{"formula": "LuOBiS2", "sg": "P4/nmm", "xc": "PBE+D3(BJ)", "remark": "without LO-TO splitting", "top zone-centre optical mode [1/cm]": 525}
{"formula": "NiIrGe", "sg": "Amm2", "xc": "r2SCAN meta-GGA", "average DOS within approximately ±0.2 eV of the Fermi level [states/eV per atom]": 0.628}